r2SCAN+rVV10 gives tetragonal TlCu4Se3 (P4/mmm) a volumetric mass density of 7.62 g cm⁻³, a formation energy ΔEcp relative to the most competing phases of 20 meV per atom, a cohesive energy per atom of 3.61 eV atom⁻¹ and a N(EF) of 0.33 per eV per atom. r2SCAN predicts that rhombohedral lithium zinc vanadate (LiZnVO4) (R3) has a cell volume per atom of 12.9 A^3/atom.